Simulation summary

When a metal with a share of the trapped electrons at an O vacancy (charge 0) in non-crystalline In-Zn oxide of metal composition In:Zn = 1:1 is calculated with LAK on r2SCAN geometries (remark: such values missed their lab check, which had only other elements; a learned potential made the glass; some sites may ionize in a larger cell; some sites aren't minima in HSE06; some sites include a lasting rearrangement of the glass), the size of the quadrupole coupling C_Q of ¹¹⁵In (mean over the 4 sites where it's bonded to 5 O) is 186 MHz.
When nickel in an interstitial position (Ni_i) in baddeleyite-type hafnium(IV) oxide (charge -1, spin 1/2, about C1 symmetry, nucleus: Ni with 3 O at 1.94 to 2.14 Å and 5 Hf at 2.56 to 2.71 Å, part of the defect and with the most spin) is calculated with HSE06 (remark: transition-metal guests' couplings missed their lab check; this charge is never the stable one; the orbital term is left out, and may be large), the axial ⁶¹Ni hyperfine coupling b (A∥ = a + 2b) is 50.9 MHz.
We ran r2SCAN+rVV10//rev-vdW-DF2 on SiHBr* on Mo(321) (remark: the same calculation in rev-vdW-DF2 missed its lab check; some starts fell apart, so it may be short-lived) and found that its formation energy (against SiH4(g), HBr(g) and H2(g)) is -3.54 eV.
We ran harmonic transition-state theory on optB88-vdW//rev-vdW-DF2 on the dissociation of adsorbed CCHO into adsorbed CCO and H on Ru(10-15) (remark: the same calculation in rev-vdW-DF2 missed its lab check on barriers) and found that its log10 of the forward rate constant in s⁻¹ (200 °C) is 5.8, its log10 of the forward rate constant in s⁻¹ (300 °C) is 7.1, its log10 of the forward rate constant in s⁻¹ (400 °C) is 8.0 and its log10 of the backward rate constant in s⁻¹ (300 °C, per site at unit coverages) is 6.6.
When the band of the antisymmetric deformation of SiH3 bonded to N (2 modes per cell) at the reacting site after the step N-H* + SiH3(NiPr2) → N-SiH3* + HNiPr2 on β-Si3N4(0001) functionalized with NH2 at 6.0/nm² and NH at 6.0/nm² (1.5 nm² cell) is calculated with PBEsol (remark: not checked against measurements; the product may have lower forms), the infrared intensity (per cell, field normal to the surface) is 30 km/mol.
When amorphous InGaZnO4 containing an O_i defect (at a site where it rests at charge 0 as a peroxide ion, with O bonded to Ga at 1.91 Å, In at 2.13 Å, and O bonded to In at 2.19 Å, In at 2.33 Å) is calculated with r2SCAN (remark: a learned potential made the glass; not checked against measurements, and a related check on crystals missed; one site in one model; includes a lasting rearrangement of the glass), the transition level above valence band (0/-2) is 0.62 eV.
When Mn on C's site in beta-SiC (charge +2, 3 unpaired electrons, Mn relaxed off the site, like an interstitial beside a vacancy, no free-carrier scattering, 1e20 defects/cm³) is calculated with PBEsol (partly with r2SCAN force constants) + T-matrix and Boltzmann transport (remark: the same calculation in r2SCAN missed its lab check on dopants that give free carriers; the defect's scattering is probably a little low; leaves out scattering by the defect's spin or reorientation; may not be converged in the phonon mesh; from a small supercell, whose images affect the defect strongly), the lattice thermal conductivity at 200 K is 210 W/(m K), the lattice thermal conductivity at 400 K is 125 W/(m K) and the lattice thermal conductivity at 600 K is 93.4 W/(m K).
When Ga–As bond cleavage in Ga(OH)2(H2O)-AsH2 (a cluster model of GaAs) by HBr in aqueous solution (3 further explicit waters, etchant at 1 mol/L, its parts already together, a path on which the metal first binds the new group) is calculated with LC-ωPBE-D3(BJ)/SMD//B3LYP-D4 (remark: this method missed its lab check; the metal has fewer neighbors than in many solids, so may react far more easily than its film; the metal may hold too few waters; ωB97M-V's barriers on metals are below measured ones), the Gibbs energy barrier at 25 °C (largest rise from the reactants or any minimum reached first) is 65.3 kJ/mol and the log10 of the Eyring rate per bond in s⁻¹ (25 °C, 1 mol/L of preassociated etchant) is 1.3.
When the reaction RuO2* → RuO* + O* on Ru/Si-terminated CsCl-type RuSi(110) is calculated with rev-vdW-DF2 (remark: this method missed its lab check; the surface itself rearranges; the barrier may be too low, as DFT didn't follow the whole path; the barrier may be far too high, as the path may not begin at the reactant's lowest pose), the activation barrier from the adsorbed reactant is 1.41 eV.
We ran PBEsol on Mg-Zr co-doped wurtzite AlN with 16.7% Mg and 16.7% Zr on the cation sites ((0001) film at +2% biaxial strain, one quasi-random Al32Mg8Zr8N48 cell) (remark: not checked against measurements) and found that its longitudinal sound speed along c at open circuit is 8.05 km/s.
When the first intermediate in the aqueous cleavage of the Si-N bond of Si(NH2)2(OH)-NHSiH3 (a cluster model of silicon nitride) by H2SO4 (3 further explicit waters, etchant at 1 mol/L, its parts already together, associative path; at this point: adduct) is calculated with B3LYP-D4/C-PCM, the Si-N distance (bond to the leaving group) is 1.709 Å.
When MoO2Cl2 adsorbed on a full inhibitor layer of HCOOH (bound by HCOOH → CHO2* + ½ H2; 5.6 per nm²) on clean (100) surface of TiN (1.78 nm² cell) is calculated with r2SCAN+rVV10, the shortest distance from the molecule's Mo to an inhibitor's H is 3.17 Å, the height of the precursor's Mo above the undisturbed layer's top heavy atom is 2.9 Å and the net Bader charge of the adsorbed molecule is -0.32 e.
We ran ωB97M-V//ωB97X-D3(BJ) on the dissociation of GeH2(NH3) into GeH(NH3) and H in the gas phase (remark: not checked against measurements) and found that its bond dissociation energy at 0 K is 3.01 eV.
We ran PBEsol on r2SCAN geometries on Sn on Hf's site at the I2 stacking fault on (0001) in Hf (P63/mmc) (remark: not checked against measurements) and found that its segregation energy (on the site nearest the fault plane, negative if bound) is -0.444 eV.
When the reaction Si-N + HF → Si-F + H-N of one molecule with one Si-N bond in hydrogenated amorphous SiCN with 21 atomic percent hydrogen (simulated as Si46N32C26H28) (at one 1.79 Å bond picked for a low product, with the attacked Si bonded to 1 H and 3 N, and the leaving N to 3 Si at angles of 89° and 120° to the bond) is calculated with r2SCAN+rVV10 (remark: this method missed its lab check on reaction energies; the glass is a bond-switching model; this glass's gap and easiest reactions may be those of defects), the reaction energy (from the free gas and the empty glass, negative if favourable) is -2.20 eV.
We ran HSE06 on the carbon-oxygen pair (C_Al–O_i) in alpha-aluminum(III) oxide (R-3c, rhombohedral) (charge +2, spin 1/2, about C1 symmetry, nucleus: Al with 6 O at 1.79 to 2.10 Å, 1.93 Å from the atom with the most spin) (remark: the isotropic part lacks core polarization) and found that its isotropic ²⁷Al hyperfine coupling a is -14.2 MHz and its axial ²⁷Al hyperfine coupling b (A∥ = a + 2b) is 0.99 MHz.
When P on Ge's site next to a vacancy of Si in zinc-blende SiGe (F-43m) (an ordered alloy, charge -2, spin 1/2, about Cs symmetry) is calculated with DD-PBE0 on HSE06 geometries, the net spin on all the Ge atoms is 0.59 electrons, the net spin on all the P atoms is 0.01 electrons and the net spin on all the Si atoms is 0.41 electrons.
When an N atom (in C11H24HfN3; bonded to 2 C and Hf; N-C 1.43 to 1.44 Å, N-Hf 2.10 Å) of reacted HfCp(NMe2)3 (turned into C11H24HfN3 (with H from the slab, on O)) on hydroxylated (-111) surface of monoclinic ZrO2 with 4.5 bridging OH groups per nm² (coverage 0.75 per nm²) is calculated with PBEsol ΔSCF on r2SCAN+rVV10 geometries (remark: its lab check passed, but had no case like this; other products may be lower), the core-level N 1s binding energy (from the vacuum level of the adsorbate-free surface, calibrated to one measured line) is 402.18 eV.
When the gas-phase dissociative electron attachment e⁻ + SeO(OH)2 → Se(OH)2 + O⁻ is calculated with r2SCAN-D4//ωB97X-D3(BJ) (remark: not checked against measurements), the thermochemical threshold energy at 0 K is 2.80 eV.
When the etch step (*O)3SiF + CF2(g) → (*O)2SiF-CF2-*O (CF2 inserting into the Si-O back bond) on α-cristobalite SiO2(101) with 4.9 single silanols per nm² (1.63 nm² cell) is calculated with r2SCAN+rVV10 (remark: charges from the smooth valence density), the total Bader charge of the atoms that came from the gas (at the transition state) is -0.16 e and the total Bader charge of the atoms that came from the gas (with the products adsorbed) is -0.11 e.
When the reaction SiCl(CH3)3* → Si(CH3)3* + Cl* on W(110) is calculated with optB88-vdW//rev-vdW-DF2 (remark: the same calculation in rev-vdW-DF2 missed its lab check), the activation barrier from the adsorbed reactant is 0.52 eV and the energy of the transition state relative to the gas-phase reactant is -0.23 eV.
We ran r2SCAN+rVV10 on layered hexagonal Al0.67Sc0.33N doped with 16.7 cat% B, held flat (clamped to the wurtzite phase's (0001) plane at +3% biaxial strain, one quasi-random Al24Sc16B8N48 cell) and found that its mean Bader charge of Al is 2.50 e, its mean Bader charge of Sc is 1.89 e, its mean Bader charge of B is 2.23 e and its mean Bader charge of N is -2.25 e.
When aqueous-phase scission of the silicon–oxygen bond in Si(OSiH3)(OH)F-OSiH3 (a molecular model for SiO2) by the OH⁻ ion (3 further explicit waters, etchant at 1 mol/L, associative path) is calculated with r2SCAN-D4/SMD//B3LYP-D4 (remark: this method missed its lab check), the Gibbs energy barrier at 25 °C (largest rise from the reactants or any minimum reached first) is 53.4 kJ/mol and the log10 of the Eyring rate per bond in s⁻¹ (25 °C, 1 mol/L of etchant) is 3.4.
When W at the Σ5 symmetric tilt grain boundary on the (210) plane with [001] tilt axis in fcc Rh (one solute atom per 0.81 nm²) is calculated with r2SCAN (remark: only its sign was checked against measurements; the host has moments that may be an artifact), the Rice-Wang change in the work of separation per solute atom (negative if embrittling) (solute at its most stable site on either fracture surface) is -0.21 eV and the change in the work of separation per area (solute at its most stable site on either fracture surface) is -0.04 J/m².